DFT results

Crystal & Space group & Functional & Result \\
\hline
TiSiC$_{2}$ & R3m & DFT (PBE) & lowest optical phonon at the zone centre (negative if imaginary) -66.54 cm⁻¹ \\
KInCu2O4 & Amm2 & revTPSS & density of states within about 0.2 eV of the Fermi level 0.339 states/eV per atom \\